DFT results

Q: What does HLE16 give for the (11-20) facet of MnPbTeO6 [P312] (10.2 Å thick layer) (remark: not the ground state)?
A: The magnetization M is 0.33 Bohr magnetons per atom.

Q: What does PBEsol give for MnPt2Ni4 [P-1]?
A: The magnetization M is 0.93 Bohr magnetons per atom.

Q: What does r2SCAN give for LaCo2SiN [Cmcm]?
A: The magnetization M is 0.47 Bohr magnetons per atom.

Q: What does PBEsol give for the (100) facet of FeRhPd [P4/nmm] (6.7 Å thick layer)?
A: The magnetization M is 1.24 Bohr magnetons per atom.

Q: What does r2SCAN+rVV10 give for the (100) surface of V2MoO6 [P42/mnm] (7.0 Å film)?
A: The magnetization M is 0.37 Bohr magnetons per atom.

Task: estimate the HSEsol result for the (110) surface of FeRh5Ga4 [P4/mmm] (8.4 Å film).
Answer: magnetization M 0.45 Bohr magnetons per atom

Q: What does rVV10+SOC give for a sheet of NpI3 [Cmcm] (2 layers)?
A: The magnetization M is 0.94 Bohr magnetons per atom.

Q: What does HSE12s give for MgVO3 [Cmcm]?
A: The magnetization M is 0.20 Bohr magnetons per atom.

Q: What does HSEsol give for the (100) facet of MnNi4Ge [C2/m] (11.2 Å thick layer)?
A: The magnetization M is 1.06 Bohr magnetons per atom.

Task: estimate the HSEsol result for a two-dimensional crystal of Ti2ZrMoSe8 [C2/m] (thickness 1 layer).
Answer: magnetization M 0.20 Bohr magnetons per atom

Task: estimate the r2SCAN result for the (001) surface of Gd2ZrO5 [Cmcm] (5.4 Å film).
Answer: magnetization M 1.75 Bohr magnetons per atom

Task: estimate the LDA result for the (010) facet of CoCrP2 [P2_1/m] (9.2 Å thick layer).
Answer: magnetization M 0.11 Bohr magnetons per atom

Q: What does r2SCAN give for the (110) surface of Fe5Pt2PdNi2 [Pmmm] (8.5 Å film)?
A: The magnetization M is 1.79 Bohr magnetons per atom.

Task: estimate the r2SCAN+rVV10 result for CoNi3 [I4/mmm].
Answer: magnetization M 1.03 Bohr magnetons per atom
Experiment gives Co0.25Ni0.75 (alloy, Fm-3m) a saturation moment per atom of 0.89 μB.

Q: What does WC give for the (100) facet of Mn2Pd6Ag [C2/m] (8.2 Å thick layer) (remark: not the ground state)?
A: The magnetization M is 1.06 Bohr magnetons per atom.

Q: What does PBEsol give for the (110) surface of MoGaO4 [I41md] (9.2 Å film)?
A: The magnetization M is 0.16 Bohr magnetons per atom.

Task: estimate the HSE06 result for the (001) facet of Cu3Nb2O8 [P-1] (17.3 Å thick layer) (remark: not the ground state).
Answer: magnetization M 0.23 Bohr magnetons per atom

Task: estimate the PBEsol+SOC result for the (100) surface of CePd2Si2 [I4/mmm] (4.1 Å film).
Answer: magnetization M 0.13 Bohr magnetons per atom

Q: What does HSE06 give for FeCo5Ga4 [P4/mmm]?
A: The magnetization M is 0.80 Bohr magnetons per atom.

Task: estimate the HSE06 result for Co4Pt6Ni2Cu3Au [P1].
Answer: magnetization M 0.70 Bohr magnetons per atom

Q: What does PBEsol give for the (100) surface of YFeGe [I4/mmm] (6.0 Å film)?
A: The magnetization M is 0.43 Bohr magnetons per atom.

Task: estimate the mTASK result for MnCr2O8 [P-3].
Answer: magnetization M 0.27 Bohr magnetons per atom

Q: What does r2SCAN give for Co4Ga [I4/m]?
A: The magnetization M is 1.35 Bohr magnetons per atom.

Q: What does PBEsol give for the (100) facet of CoPt2Cu [I4/mmm] (5.7 Å thick layer)?
A: The magnetization M is 0.67 Bohr magnetons per atom.